First-principles data

With DFT (r2SCAN), we obtain for the C–C complex (C_B–C_N) in h-boron nitride in P63/mmc (at the measured lattice, charge 0) (remark: such values missed their lab check, which had only other elements) an initial-state B 1s binding-energy shift from the perfect crystal (mean over 2 atoms 2.0 Å from the defect's centre) of -0.95 eV, an initial-state B 1s binding-energy shift from the perfect crystal (mean over 2 atoms 2.6 Å from the defect's centre) of 0.23 eV, an initial-state B 1s binding-energy shift from the perfect crystal (mean over 2 atoms 3.1 Å from the defect's centre) of 0.28 eV and an initial-state B 1s binding-energy shift from the perfect crystal (one atom 3.6 Å from the defect's centre) of -0.11 eV.